PET-OMat-S (machine-learned potential) predicts that hexagonal CoRuMn<sub>2</sub>Ge<sub>2</sub> (space group P-6m2) has an arithmetic mean of the Voigt and Reuss shear moduli of 33.59 GPa, an E<sub>VRH</sub> of 93.41 GPa, an elastic stiffness coefficient c<sub>11</sub> of 252.0 GPa, an elastic stiffness coefficient c<sub>12</sub> of 169.9 GPa, an elastic stiffness coefficient c<sub>13</sub> of 69.17 GPa and an elastic stiffness coefficient c<sub>33</sub> of 200.4 GPa. rev-vdW-DF2 predicts that cubic cadmium telluride has an arithmetic mean of the Voigt and Reuss shear moduli of 12.02 GPa, an E<sub>VRH</sub> of 32.54 GPa, an elastic stiffness coefficient c<sub>11</sub> of 46.60 GPa, an elastic stiffness coefficient c<sub>12</sub> of 32.17 GPa and an elastic stiffness coefficient c<sub>44</sub> of 16.92 GPa. Measurements on CdTe (F-43m) find a shear modulus of 14.2 GPa, a Young's modulus of 37 GPa (zincblende), a C11 of 53.8 GPa (zinc blende, 298 K), a C12 of 37.4 GPa (293 K) and a C44 of 19.6 GPa (zinc blende).